Computed values

## aqueous reaction HF + H16GeSi9 (SMILES [SiH2]1[SiH]2[SiH2][SiH]3[SiH2][SiH]1[SiH2][SiH]([SiH2]2)[GeH2]3) → H17FGeSi9 (SMILES [F][GeH2][SiH]1[SiH2][SiH]2[SiH2][SiH2][SiH2][SiH]([SiH2]2)[SiH2]1), 1 mol dm⁻³ in pure water, undissociated forms, no explicit solvent
PBE0-D3(BJ)/SMD//B3LYP-D4 results
remark: checked against only a few measurements; the continuum hydrates HF too weakly
reaction Gibbs energy Δ_rG at 25 °C: 28.0 kJ/mol

## AlN(0001) with three NH₂ and one NH₃ per four surface Al atoms, reaction N-H* + MoO2Cl2 → N-MoO2Cl* + HCl, 1.00 nm² supercell
HSE06-D3(BJ)//r2SCAN+rVV10 results
remark: not checked against measurements; other bonds change too; the adsorbed by-product has given its proton to another atom; the polar slab has an unscreened field
reaction energy before product desorption, relative to the separated reactants: -1.52 eV
energy cost of desorbing the volatile by-product: 1.00 eV

## hydrogenated a-SiCN containing 39 atom % H (Si₃₆N₂₂C₂₈H₅₄ supercell), reaction Si-C + HCl → Si-Cl + H-C of one molecule with one Si-C bond, for one 1.85 Å bond taken as typical, with C (coordinated to 1 H and 3 Si, at 106°, 110° and 116° to the bond) displaced from the attacked Si (coordinated to 1 H, 1 N and 2 C)
r2SCAN on r2SCAN+rVV10 geometries results
remark: the same calculation in r2SCAN+rVV10 missed its lab check on reaction energies; the glass is a bond-switching model
reaction energy relative to the gas-phase molecule and the pristine glass (negative = exothermic): 1.15 eV

## HfO₂ in the polar orthorhombic Pca2_1 structure with Gd replacing 3.12% and Sc replacing 3.12% of the cations, charge-balanced by vacancies on 1.56% of the O sites, mechanically free, single Hf₃₀GdScO₆₃ SQS, monodomain, long axis as 1, polarization as 3, sign of P taken from the fluorite reference
LDA results
remark: not checked against measurements
C44: 89 GPa
C55: 92 GPa
C66: 129 GPa